Computed values

transition-state theory on r²SCAN+rVV10 run on bare a-HfO2, reaction [C6H5N]H* + HfCl4 → [C6H5N]HfCl3* + HCl at a full inhibitor layer of aniline (bound by aniline → C6H6N* + H*; 1.7 per nm²), less one molecule per cell,, cell footprint 1.19 nm², gas pressure set to 10 Pa (remark: not checked against measurements; from a constrained structure, not a true saddle; one patch of a glass that a learned potential made; the reference layer relaxed to a lower form; the true top may be higher; with estimated vibrations) finished: log10(net TOF / s⁻¹) at 150 °C, without competing reactions = -9.1, log10(net TOF / s⁻¹) at 250 °C, without competing reactions = -4.9, log10(net TOF / s⁻¹) at 350 °C, without competing reactions = -2.0